Calculated properties

rev-vdW-DF2 run on CH3CH2CH2CH2 adsorbed on TiN(100) exposing both N and Ti atoms finished: net QTAIM charge on the adsorbate = -0.54 e, work function shift on adsorption at 1 adsorbate per 1.07 nm² = 0.22 eV, largest harmonic frequency of the adsorbed species = 3005 cm^-1
r²SCAN+rVV10 run on Zr(NMe2)4 adsorbed on Si0.5Ge0.5(100)-(2×1), with one H on each dimer atom, coverage 0.82 per nm², intact (remark: one random arrangement of the alloy) finished: net atoms-in-molecules (Bader) charge on the adsorbate = 0.01 e, vacuum level shift ΔE_vac due to adsorption = -0.24 eV
rev-vdW-DF2 run on SiI3 adsorbed on Si-terminated tetragonal MoSi2(112) finished: net QTAIM charge on the adsorbate = -0.27 e, work function shift on adsorption at 1 adsorbate per 1.24 nm² = 0.31 eV, largest harmonic frequency of the adsorbed species = 370 cm^-1
rev-vdW-DF2 run on ring-closed C(CHC)CHCHCHCH adsorbed on the aluminum-terminated (100) face of RuAl finished: net QTAIM charge on the adsorbate = -2.19 e, work function shift on adsorption at 1 adsorbate per 1.07 nm² = 0.23 eV, largest harmonic frequency of the adsorbed species = 3116 cm^-1
rev-vdW-DF2 run on Ir(CH3NC(CH3)NCH2) adsorbate on the Ir(111) slab finished: net QTAIM charge on the adsorbate = -0.16 e, work function shift on adsorption at 1 adsorbate per 1.03 nm² = -1.87 eV, largest harmonic frequency of the adsorbed species = 3078 cm^-1
rev-vdW-DF2 run on N2H4* on NH-precovered Rh(111), 7.9 NH nm⁻², A = 1.01 nm² (remark: the layer rearranges into a higher form than its reference, and a lower one may exist) finished: net QTAIM charge on the adsorbate = 0.09 e, ΔΦ (after minus before adsorption) = -0.25 eV, largest harmonic frequency of the adsorbed species = 3381 cm^-1
r²SCAN+rVV10 run on AsH3(ads) on a-SiO2, OH site density 4.1 /nm², not dissociated, surface concentration 0.69E14 cm-2 (remark: one small patch, and a learned potential made the glass; the surface is metastable, as it has a lower form) finished: net atoms-in-molecules (Bader) charge on the adsorbate = 0.06 e, vacuum level shift ΔE_vac due to adsorption = -0.03 eV
r²SCAN+rVV10 run on W(CO)6 on fluorinated alpha-Al2O3(0001) with 15.3 bridge-bonded F per nm², not dissociated, surface concentration 0.73E14 cm-2 finished: net atoms-in-molecules (Bader) charge on the adsorbate = 0.01 e, vacuum level shift ΔE_vac due to adsorption = -0.08 eV
rev-vdW-DF2 run on CCHCCHC adsorbed on Ru(0001) finished: net QTAIM charge on the adsorbate = -1.32 e, work function shift on adsorption at 1 adsorbate per 1.02 nm² = -0.27 eV, largest harmonic frequency of the adsorbed species = 2996 cm^-1
r²SCAN+rVV10 run on O3 adsorbed on bare GaAs(110), coverage 0.74 per nm², intact (remark: at best metastable, as a reacted form is lower in r2SCAN+rVV10; a bond of the surface opens) finished: net atoms-in-molecules (Bader) charge on the adsorbate = -1.37 e, vacuum level shift ΔE_vac due to adsorption = 0.16 eV
r²SCAN+rVV10 run on MgCp2 adsorbed on bare cubic TaN(100), distorted, not dissociated, surface concentration 0.65E14 cm-2 (remark: partly dissociated, with a bond stretched by over 18%; the thin slab distorts; the surface is metastable, as it has a lower form) finished: net atoms-in-molecules (Bader) charge on the adsorbate = 0.10 e, change in surface work function due to the adsorbate = -0.14 eV
rev-vdW-DF2 run on Mo* on Mo(321) in the presence of 7.2 preadsorbed Cl* per nm², A = 1.11 nm² finished: net QTAIM charge on the adsorbate = 0.43 e, ΔΦ (after minus before adsorption) = -0.13 eV, largest harmonic frequency of the adsorbed species = 197 cm^-1
r²SCAN+rVV10 run on SiH3(NMe2) adsorbed on aminated monoclinic HfO2(001), with 3.8 bridging NH2 and 3.8 bridging OH per nm², not dissociated, surface concentration 0.95E14 cm-2 (remark: the surface is metastable, as it has a lower form) finished: net atoms-in-molecules (Bader) charge on the adsorbate = 0.03 e, vacuum level shift ΔE_vac due to adsorption = -0.27 eV
r²SCAN+rVV10 run on H2O on an unpassivated Si(100) wafer surface, p(2×2) with buckled dimers, not dissociated, surface concentration 0.85E14 cm-2 finished: net atoms-in-molecules (Bader) charge on the adsorbate = -0.04 e, vacuum level shift ΔE_vac due to adsorption = -0.60 eV
rev-vdW-DF2 run on Ti(CH3)2 adsorbed on Si-terminated C54-TiSi2(111) finished: net QTAIM charge on the adsorbate = 0.24 e, work function shift on adsorption at 1 adsorbate per 1.36 nm² = -0.18 eV, largest harmonic frequency of the adsorbed species = 3021 cm^-1
r²SCAN+rVV10 run on BMe3 adsorbed on bare Ge(100), with buckled dimers (p(2×2)), not dissociated, surface concentration 0.78E14 cm-2 finished: net atoms-in-molecules (Bader) charge on the adsorbate = -0.24 e, vacuum level shift ΔE_vac due to adsorption = 0.30 eV
rev-vdW-DF2 run on CH3C(O)CC(CH3)O adsorbed on Al/Rh-terminated RhAl(110) finished: net QTAIM charge on the adsorbate = -1.27 e, work function shift on adsorption at 1 adsorbate per 1.01 nm² = -0.90 eV, largest harmonic frequency of the adsorbed species = 3061 cm^-1
rev-vdW-DF2 run on Si3H8 adsorbed on the silicon-terminated (112) face of tetragonal WSi2 already carrying 9.6 silicon adatoms per square nanometer, A = 1.24 nm² finished: net QTAIM charge on the adsorbate = -0.06 e, ΔΦ (after minus before adsorption) = -0.16 eV, largest harmonic frequency of the adsorbed species = 2159 cm^-1
r²SCAN+rVV10 run on HF adsorbed on GaN(0001), with H on three in four of the top Ga atoms, not dissociated, surface concentration 0.95E14 cm-2 (remark: the slab has an unscreened polarization field) finished: net atoms-in-molecules (Bader) charge on the adsorbate = -0.06 e, vacuum level shift ΔE_vac due to adsorption = -0.15 eV
rev-vdW-DF2 run on BBB adsorbed on Al-terminated γ-TiAl(110) finished: net QTAIM charge on the adsorbate = -3.74 e, work function shift on adsorption at 1 adsorbate per 1.37 nm² = 0.15 eV, largest harmonic frequency of the adsorbed species = 1180 cm^-1
rev-vdW-DF2 run on CCCHCO on the (0001) surface of cobalt finished: net QTAIM charge on the adsorbate = -1.34 e, work function shift on adsorption at 1 adsorbate per 0.85 nm² = -0.08 eV, largest harmonic frequency of the adsorbed species = 3035 cm^-1
r²SCAN+rVV10 run on MeOH adsorbed on 4H-SiC(0001), with one H on each top Si atom, not dissociated, surface concentration 1.02E14 cm-2 finished: net atoms-in-molecules (Bader) charge on the adsorbate = -0.02 e, vacuum level shift ΔE_vac due to adsorption = 0.39 eV
r²SCAN+rVV10 run on methyl alcohol adsorbed on a bare (110)-oriented NiAl substrate, not dissociated, surface concentration 1.08E14 cm-2 finished: net atoms-in-molecules (Bader) charge on the adsorbate = -0.10 e, change in surface work function due to the adsorbate = -1.04 eV
r²SCAN+rVV10 run on InMe3 adsorbed on bare hexagonal La2O3(0001), not dissociated, surface concentration 0.83E14 cm-2 finished: net atoms-in-molecules (Bader) charge on the adsorbate = -0.10 e, vacuum level shift ΔE_vac due to adsorption = 0.24 eV